First-principles data

lithium orthoniobate (Li3NbO4) in Pmn21 / r2SCAN / calculated density 3.31 g cm⁻³ / energy relative to competing phases 21 meV/atom / cohesion energy 5.42 eV atom⁻¹